First-principles data

Q: What does r²SCAN give for K3Mg2PdF9 (P-3m1, #164)?
A: The E above hull is 15 meV/atom, the cohesive energy is 4.28 eV atom⁻¹ and the calculated density is 3.62 g/cm³.